First-principles data

According to HSE, a Sc dopant on a Cd site in rhombohedral cadmium metastannate (1 in 8) has a theoretical max. energy gap near EF of 2.746 eV and a theoretical energy gap between occupied and unoccupied states of 0.000 eV. Experimentally, undoped CdSnO3 (ilmenite, R-3) has a band gap of 3.07 eV. According to HSE, orthorhombic ordered Zr0.25Ti0.75FeH in #42 has a theoretical band gap of 0.00 eV. According to r2SCAN+rVV10, B substituting for Ge in Ba2MgGe2O7 in P-421m (1 in 4) has a net magnetic moment of the simulation cell (spin only) of 1 Bohr magnetons and a maximum local spin moment of 0.523 Bohr magnetons. At the PET-MAD-S 1.6 (machine-learned potential) level, a Sr dopant on a Cs site in monoclinic Cs2Ge3Te5 in #12 (1 in 6) shows a substitutional energy of -0.81 eV. According to r²SCAN, Ca4Pb6As6O24BrCl in P-3 has a cell volume per atom of 15.5 Å3/atom. According to EAM (force field), tetragonal Ti2Ni2CuAl5 in #127 has a shear modulus (VRH average) of 18.99 GPa, a Hill-averaged Young's modulus of 52.89 GPa, a single-crystal elastic constant C11 of 91.20 GPa, a single-crystal elastic constant C12 of 78.29 GPa, a single-crystal elastic constant C13 of 68.58 GPa and a single-crystal elastic constant C33 of 126.8 GPa. According to PET-MAD-S 1.6 (machine-learned potential), a neutral Ge antisite on the Rh site in tetragonal SrRhIrGe2 in #119 (25-atom cell, from the pure elements) has an energy of formation of 2.50 eV. According to HSE, tetragonal HgS (mercuric sulfide) in #136 (remark: doubtful: it includes the strain energy of another functional's geometry) has a formation energy from the elements of -0.22 eV atom⁻¹. Experiment gives HgS (α (cinnabar), P3121) a formation enthalpy of -58.2 kJ/mol (298 K). According to r2SCAN+D3(BJ)-ATM, Si substituting for As in AsSBr in P21/m (1 in 8) has a theoretical energy gap between occupied and unoccupied states of 0.755 eV. According to HSE03, a Fe dopant on an Al site (next to 8 Al and 4 W) in tetragonal W4PtCuAl10 in #139 (5% Fe) has a N(E) within ~0.4 eV of EF of 0.244 states/eV per atom, a spin polarization P close to the Fermi level of -25.22 %, a net magnetic moment of the simulation cell (spin only) of 5.613 Bohr magnetons and a maximum local spin moment of 3.411 Bohr magnetons. At the r²SCAN level, an I dopant on a Se site (site 2 of 3) in monoclinic MgSn4Se5 in #12 (1 in 15) shows a length of lattice vector a of 7.247 Å and a unit-cell edge length b of 4.170 Å. According to PET-OMat-S (machine-learned potential), tetragonal ordered Mg0.2Cd0.8Se in #82 has a shear modulus (VRH average) of 15.82 GPa, a Hill-averaged Young's modulus of 42.46 GPa, a single-crystal elastic constant C11 of 61.85 GPa, a single-crystal elastic constant C12 of 33.79 GPa, a single-crystal elastic constant C13 of 38.39 GPa and a single-crystal elastic constant C33 of 57.23 GPa.